{"formula": "HfSi(210) surface reaction SiHF* → SiF* + H* (Si-terminated slab, cell edges b < c < a)", "xc": "rev-vdW-DF2", "remark": "not checked against measurements", "reaction energy with each species adsorbed separately [eV]": 0.29}
{"formula": "cleavage of H from cyclo[CCHCHCHCH]*, yielding cyclo[CCCHCHCH]* and H*, on the (101) facet of Al/Cu-terminated θ-CuAl2", "xc": "optB88-vdW//rev-vdW-DF2", "remark": "not checked against measurements", "reaction energy with each species adsorbed separately [eV]": 0.28}
{"formula": "adsorbate-free Si(001)-2×1 with SB steps in the rebonded configuration", "case": "reaction SbH3(g) → SbH2* + H* (dissociative adsorption) at the two atoms of the upper terrace's last dimer (bare Si and bare Si), surface cell area 4.73 nm²", "xc": "rev-vdW-DF2//r2SCAN+rVV10", "remark": "not checked against measurements; the steps were kept buckled, though a level form with spins is lower in some methods", "ΔE_rxn from the separated reactants to the product [eV]": -2.30}
{"formula": "CH3CH2CH2CH3_ads → CH3CH2CH2CH2_ads + H_ads on aluminum-terminated Ni2Al3(10-11)", "xc": "optB88-vdW//rev-vdW-DF2", "remark": "not checked against measurements", "reaction energy with each species adsorbed separately [eV]": -0.43}
{"formula": "surface reaction O3_ads → O2_ads + O_ads on Ir(211) with 1.8 × 10¹⁴ cm⁻² of preadsorbed CH2CHCH2", "case": "1.09 nm² surface supercell", "xc": "rev-vdW-DF2", "remark": "not checked against measurements; a stray imaginary mode, so a lower structure may lie near; an adsorbed state may be short-lived; it may split as it lands", "reaction energy with each species adsorbed separately [eV]": -2.83}
{"formula": "Ge(111) surface with each topmost Ge atom bonded to one H atom", "case": "etch step (*Ge)3Ge• + BCl3(g) → (*Ge)3GeCl + BCl2(g) (the dangling bond taking Cl from BCl3), 1.25 nm² supercell", "xc": "RPBE//r2SCAN+rVV10", "remark": "not checked against measurements", "ΣE(isolated products) − ΣE(isolated reactants) [eV]": 1.40, "ΔE (separated reactants → adsorbed products) [eV]": 1.52, "desorption energy of the gas-phase product [eV]": -0.12}
{"formula": "surface reaction C2H5(ads) + O(ads) → CH3CH(ads) + OH(ads) on Rh(100)", "xc": "RPBE//rev-vdW-DF2", "remark": "not checked against measurements", "reaction energy with each species adsorbed separately [eV]": -0.37}
{"formula": "reaction AlH2(acac)* → AlH(acac)* + H* on Al/Ru-terminated RuAl(110)", "case": "acac: acetylacetonate", "xc": "optB88-vdW//rev-vdW-DF2", "remark": "this method puts whole depositions too far uphill", "reaction energy with each species adsorbed separately [eV]": 0.09}